According to PBEsol, O'3-sodium nickelate (100) in C2/m (film thickness 5.0 Å) has a highest spin moment of any atom of 0.618 μB. At the LDA level, Sb substituting for Si in Ti3Co3GeSi2 in P-62m (16.7% Sb) shows a N(E) within ~0.4 eV of EF of 0.778 states/eV per atom. According to MACE-MPA-0 (machine-learned potential), triclinic Ga3AlN4 in P1 has a mean atomic volume of 11.4 Å3/atom. According to HSE06, the (11-20) surface of KScO2 in R-3m (4.8 Å film) has a CBM depth below vacuum of 1.24 eV. At the vdW-DF-cx level, a sheet of TaNb2Se6 in C2/m (1 layer) shows an E_vac − EF of 5.13 eV. According to PBE, huebnerite manganese(II) tungstate (001) (film thickness 10.0 Å) has a highest spin moment of any atom of 4.875 μB. According to MACE-MPA-0 (machine-learned potential), hexagonal Zr3C in P6_322 has a C44 of 35.53 GPa, a max. Γ phonon freq. (computed cell) of 440.4 cm^-1, a VRH Poisson's ratio of 0.343, a longitudinal wave velocity of the polycrystalline aggregate of 5.109 km s⁻¹, a polycrystalline transverse sound velocity of 2.498 km s⁻¹ and a Debye temperature from elastic wave velocities of 314.0 K. At the PBE level, the V_P^0 defect in tetragonal In2PN in P-4m2 (32-atom supercell, elemental reference states) shows a formation energy E_f of 0.87 eV. At the PBEsol level, a neutral Al vacancy (next to 3 As and 1 P) in Al2PAs in R3m (28-atom cell) (remark: doubtful: the moment doesn't fit the electron count, so bands are partly filled on this k-mesh) shows a net μ_spin per cell of 1.146 μB and a highest spin moment of any atom of 0.208 μB. At the PBEsol level, a freestanding sheet of Ga2SeS (remark: doubtful) shows a CBM depth below vacuum of 3.99 eV. At the r2SCAN level, the (100) surface of TiAg in P4/nmm (4.3 Å film) shows an E_vac − EF of 3.82 eV. According to PBE, V substituting for Ti in Hf3TiN4 in Pm-3m (1 in 4) (remark: doubtful) has a substitution energy E_sub of 1.38 eV.